Computed values

Cl-covered α-cristobalite SiO2(101) (Cl coverage 4.9 nm⁻²), reaction SiMe3(NMe2) → SiMe3* + NMe2* (opening one of the surface's Si-O bonds; SiMe3(NMe2) = (dimethylamino)trimethylsilane), at a gas pressure of 10 Pa, in a 1.63 nm² simulation cell | transition-state theory on HSE06-D3(BJ)//r2SCAN+rVV10 (remark: r2SCAN+rVV10 missed its lab check on sticking probabilities; the product can fall back, so it assumes a further step that takes 1 s; with estimated vibrations) | log10 of the net rate per site in s⁻¹, ignoring competing reactions (150 °C): -42.2 | log10 of the net rate per site in s⁻¹, ignoring competing reactions (250 °C): -37.3 | log10 of the net rate per site in s⁻¹, ignoring competing reactions (350 °C): -33.9 | log10 of the net rate per site in s⁻¹, ignoring competing reactions (450 °C): -31.5
amorphous Si3N4 with 4.3 NH2 and 4.3 NH per nm², reaction [C2H3O2]* + MoO2Cl2 → Cl* + [C2H3O2]MoO2Cl at a full inhibitor layer of acetic acid (bound by AcOH + NH2* → C2H3O2* + NH3; 4.3 per nm²), less one molecule per cell,, 1.16 nm² cell, gas at 10 Pa | transition-state theory on r2SCAN+rVV10 (remark: not checked against measurements; from a constrained structure, not a true saddle; its edge-sharing tetrahedra may be unusually reactive; one patch of a glass that a learned potential made; the slab has a lower form; with estimated vibrations) | log10 of the net rate per site in s⁻¹, ignoring competing reactions (250 °C): -6.7 | log10 of the net rate per site in s⁻¹, ignoring competing reactions (400 °C): -5.3 | log10 of the net rate per site in s⁻¹, ignoring competing reactions (550 °C): -4.4
OH-terminated amorphous HfO2 (6.7 OH nm⁻²), reaction Hf(NMe2)4 → HfC8H24N4(H)* (in which the surface's O-H bond parts, with what it took from the surface in brackets; Hf(NMe2)4 = tetrakis(dimethylamido)hafnium) at a full inhibitor layer of (dimethylamino)trimethylsilane (bound by SiMe3(NMe2) + H* → SiC3H9* + C2H7N; 2.5 per nm²), less one molecule per cell,, at a gas pressure of 10 Pa, in a 1.19 nm² simulation cell | transition-state theory on ωB97M-V//r2SCAN+rVV10 (remark: not checked against measurements; from a constrained structure, not a true saddle; one patch of a glass that a learned potential made; the product can fall back, so it assumes a further step that takes 1 s; with estimated vibrations) | log10 of the net rate per site in s⁻¹, ignoring competing reactions (150 °C): -3.9 | log10 of the net rate per site in s⁻¹, ignoring competing reactions (250 °C): -7.1 | log10 of the net rate per site in s⁻¹, ignoring competing reactions (350 °C): -9.3
TiN(100) (clean surface), reaction [C2H5O]* + Mo(PhEt)2 → [C2H5O]Mo(PhEt)* + PhEt (Mo(PhEt)2 = bis(ethylbenzene)molybdenum) at a full inhibitor layer of ethanol (bound by EtOH → C2H5O* + ½ H2; 6.7 per nm²), at a gas pressure of 10 Pa, in a 1.78 nm² simulation cell | transition-state theory on optB88-vdW//r2SCAN+rVV10 (remark: not checked against measurements; a by-product's leaving isn't counted; a spectator ligand has slipped on or left its metal; from a constrained structure, not a true saddle; its electronic state is in doubt; other bonds change too; with estimated vibrations) | log10 of the net rate per site in s⁻¹, ignoring competing reactions (150 °C): -33.3 | log10 of the net rate per site in s⁻¹, ignoring competing reactions (250 °C): -27.3 | log10 of the net rate per site in s⁻¹, ignoring competing reactions (350 °C): -23.1
clean molybdenum (110) surface, reaction [CH3S]* + Mo(CO)6 → [CH3S]Mo(CO)5* + CO at a full inhibitor layer of methanethiol (bound by MeSH → CH3S* + ½ H2; 7.8 per nm²), less one molecule per cell,, at a gas pressure of 10 Pa, in a 1.54 nm² simulation cell | transition-state theory on rev-vdW-DF2//r2SCAN+rVV10 (remark: not checked against measurements; an upper limit; assumes that the by-product leaves freely; from a constrained structure, not a true saddle; the final products' energy is unknown; the top may be a constrained point on the way into the layer; with estimated vibrations) | log10 of the net rate per site in s⁻¹, ignoring competing reactions (150 °C): -12.1 | log10 of the net rate per site in s⁻¹, ignoring competing reactions (250 °C): -10.5 | log10 of the net rate per site in s⁻¹, ignoring competing reactions (350 °C): -9.3
amorphous Al2O3 with 7.2 OH per nm², reaction SiH3Me → SiH2Me* + H* (SiH3Me = methylsilane), 1.11 nm² cell, gas at 10 Pa | transition-state theory on optB88-vdW//r2SCAN+rVV10 (remark: r2SCAN+rVV10 missed its lab check on sticking probabilities; includes a surface proton's move; one patch of a glass that a learned potential made; the product can fall back, so it assumes a further step that takes 1 s; the slab has a lower form; with estimated vibrations) | log10 of the net rate per site in s⁻¹, ignoring competing reactions (150 °C): -17.5 | log10 of the net rate per site in s⁻¹, ignoring competing reactions (250 °C): -16.9 | log10 of the net rate per site in s⁻¹, ignoring competing reactions (350 °C): -16.5 | log10 of the net rate per site in s⁻¹, ignoring competing reactions (450 °C): -16.2
clean ruthenium (0001) surface, reaction Ru(EtCp)2 → C14H17Ru* + H* (by C-H scission; Ru(EtCp)2 = bis(ethylcyclopentadienyl)ruthenium) at a full inhibitor layer of diethyl sulfide (bound by Et2S → C2H5S* + C2H5*; 2.5 per nm²), less one molecule per cell,, at a gas pressure of 10 Pa, in a 1.57 nm² simulation cell | transition-state theory on optB88-vdW//r2SCAN+rVV10 (remark: not checked against measurements; an unconfirmed saddle; assumes that the H is carried off; the inhibitors move aside, over an unknown barrier; with estimated vibrations) | log10 of the net rate per site in s⁻¹, ignoring competing reactions (150 °C): 3.7 | log10 of the net rate per site in s⁻¹, ignoring competing reactions (250 °C): 2.8 | log10 of the net rate per site in s⁻¹, ignoring competing reactions (350 °C): 2.2
clean tungsten (110) surface, reaction HfCp(NMe2)3 → Hf(C5H5)(NMe2)2* + NMe2* (HfCp(NMe2)3 = (cyclopentadienyl)tris(dimethylamido)hafnium) at a full inhibitor layer of methanesulfonic acid (bound by MeSO3H → CH3SO3* + ½ H2; 6.1 per nm²), at a gas pressure of 10 Pa, in a 1.48 nm² simulation cell | transition-state theory on optB88-vdW//r2SCAN+rVV10 (remark: not checked against measurements; a surface atom is drawn up, over an unknown barrier; from a constrained structure, not a true saddle; its electronic state is in doubt; the final products' energy is unknown; with estimated vibrations) | log10 of the net rate per site in s⁻¹, ignoring competing reactions (150 °C): -88.7 | log10 of the net rate per site in s⁻¹, ignoring competing reactions (250 °C): -73.1 | log10 of the net rate per site in s⁻¹, ignoring competing reactions (350 °C): -62.5
amorphous Si2N2O surface terminated with 1.7 NH2, 3.4 OH and 3.4 NH groups per nm², reaction O-H* + Ge2H6 → O-GeH3* + GeH4, at a gas pressure of 10 Pa, in a 1.18 nm² simulation cell | transition-state theory on rev-vdW-DF2//r2SCAN+rVV10 (remark: this method missed its lab check on sticking probabilities; a lower path may exist; its edge-sharing tetrahedra may be unusually reactive; one patch of a glass that a learned potential made; the saddle may be that of another motion; the slab has a lower form; with estimated vibrations) | log10 of the net rate per site in s⁻¹, ignoring competing reactions (150 °C): -15.7 | log10 of the net rate per site in s⁻¹, ignoring competing reactions (250 °C): -12.8 | log10 of the net rate per site in s⁻¹, ignoring competing reactions (350 °C): -10.8 | log10 of the net rate per site in s⁻¹, ignoring competing reactions (450 °C): -9.3
clean copper (111) surface, reaction SiMe2(nOct)(NMe2) → SiMe2(nOct)* + NMe2* (SiMe2(nOct)(NMe2) = (dimethylamino)dimethyl(octyl)silane), at a gas pressure of 10 Pa, in a 1.48 nm² simulation cell | transition-state theory on r2SCAN+rVV10 (remark: this method missed its lab check on sticking probabilities; crowded by its periodic images; the product can fall back, so it assumes a further step that takes 1 s; with estimated vibrations) | log10 of the net rate per site in s⁻¹, ignoring competing reactions (150 °C): -9.1 | log10 of the net rate per site in s⁻¹, ignoring competing reactions (250 °C): -6.1 | log10 of the net rate per site in s⁻¹, ignoring competing reactions (350 °C): -7.1 | log10 of the net rate per site in s⁻¹, ignoring competing reactions (450 °C): -8.5
Cu native-oxide surrogate, Cu2O(100) with 5.6 bridging OH per square nanometer, reaction Mo(cht)(CO)3 → Mo(cht)(CO)2* + CO (Mo(cht)(CO)3 = tricarbonyl(cycloheptatriene)molybdenum), at a gas pressure of 10 Pa, in a 1.43 nm² simulation cell | transition-state theory on r2SCAN+rVV10 (remark: this method missed its lab check on sticking probabilities) | log10 of the net rate per site in s⁻¹, ignoring competing reactions (150 °C): -6.6 | log10 of the net rate per site in s⁻¹, ignoring competing reactions (250 °C): -5.7 | log10 of the net rate per site in s⁻¹, ignoring competing reactions (350 °C): -5.1 | log10 of the net rate per site in s⁻¹, ignoring competing reactions (450 °C): -4.6
OH-terminated amorphous TiO2 (4.1 OH nm⁻²), reaction O-H* + Ru(tmm)(CO)3 → O-Ru(CO)3(tmm·H)* (Ru(tmm)(CO)3 = tricarbonyl(trimethylenemethane)ruthenium) at a full inhibitor layer of butylphosphonic acid (bound by BuPO3H2 + OH* → PC4H10O3* + H2O; 3.4 per nm²), less one molecule per cell,, at a gas pressure of 10 Pa, in a 1.46 nm² simulation cell | transition-state theory on r2SCAN+rVV10 (remark: not checked against measurements; a higher saddle may lie on the way; a lower path may exist; from a constrained structure, not a true saddle; one patch of a glass that a learned potential made; the product can fall back, so it assumes a further step that takes 1 s; the reference layer relaxed to a lower form; with estimated vibrations) | log10 of the net rate per site in s⁻¹, ignoring competing reactions (150 °C): -29.6 | log10 of the net rate per site in s⁻¹, ignoring competing reactions (250 °C): -26.5 | log10 of the net rate per site in s⁻¹, ignoring competing reactions (350 °C): -24.5